First-principles data

SnTaNbSO5 (space group Cm) by SevenNet-0 (machine-learned potential) (remark: doubtful: the cell and its end members may not have kept one structure) → alloy formation enthalpy from the Cm parent compounds SnTaNbO6 and SnTaNbS6 24.57 meV/atom